CsRbNa2SeS (space group Imm2) | DFT (LDA) (remark: doubtful: it includes the strain energy of another functional's geometry) | ΔH_mix relative to CsRbNa2S2 (P4mm) and CsRbNa2Se2 (P4mm) 4.357 meV atom⁻¹